Formula, Symmetry, Functional, Remark, Enthalpy of mixing ΔH_mix from the P-3m1 end members CaYCo2Ge2 and CaLuCo2Ge2 [meV atom⁻¹]
Ca2YLuCo4Ge4, C2/m, PET-OMat-S (machine-learned potential), doubtful: the cell and its end members may not have kept one structure, 10.15